Computed values

Formula & Symmetry & Functional & Result & expt. \\
\hline
Nb2MoO6(SO4)2 & R-3, no. 148 & HSE06 hybrid DFT & calculated Eg^dir 2.80 eV; calculated fundamental gap including spin–orbit effects 2.75 eV & - \\
HgTiO3 (mercury titanium oxide) & R-3, no. 148 & HSE06 hybrid DFT & calculated Eg^dir 3.03 eV; ρ 8.01 g cm⁻³; energy relative to competing phases 68 meV/atom & - \\
Mg4MnO5 & I4/m & HSE06 hybrid DFT & calculated Eg^dir 4.35 eV & - \\
orthorhombic CsPbCl3 & Pnma, no. 62 & HSE06 hybrid DFT & calculated Eg^dir 3.13 eV & - \\
Sr2NCl & R-3m & HSE06 hybrid DFT & calculated Eg^dir 2.88 eV & - \\
RbHfAsS & R3m & HSE06 hybrid DFT & calculated Eg^dir 1.96 eV; calculated fundamental gap including spin–orbit effects 0.91 eV & - \\
ZnWO4 (zinc tungsten oxide) & P2/c, no. 13 & HSE06 hybrid DFT & calculated Eg^dir 4.44 eV; calculated fundamental gap including spin–orbit effects 4.41 eV & - \\
Cd4Te3Se & I-42m, no. 121 & HSE06 hybrid DFT & calculated Eg^dir 1.43 eV; calculated fundamental gap including spin–orbit effects 1.17 eV & - \\
Ba3Sn2(BO3)3Br & C222_1, no. 20 & HSE06 hybrid DFT & calculated Eg^dir 3.59 eV & - \\
K3NbTeS3 & P1, no. 1 & HSE06 hybrid DFT & calculated Eg^dir 2.50 eV & - \\
LiCuAl2Se4 & Pc & HSE06 hybrid DFT & calculated Eg^dir 3.10 eV; calculated fundamental gap including spin–orbit effects 3.03 eV & - \\
HfB2O5 & Pbcn, no. 60 & HSE06 hybrid DFT & calculated Eg^dir 6.91 eV & - \\
YInS3 (yttrium indium sulfide) & Pnma, no. 62 & r2SCAN meta-GGA & calculated Eg^dir 2.12 eV & - \\
Li2MgO2 & P-3m1 & HSE06 hybrid DFT & calculated Eg^dir 6.81 eV & - \\
Ag2MgSnS4 (silver magnesium tin sulfide) & I-4, no. 82 & HSE06 hybrid DFT & calculated Eg^dir 1.93 eV & - \\
cubic Y2O3 & Ia-3 & HSE06 hybrid DFT & calculated Eg^dir 5.71 eV & band gap 5.7 eV \\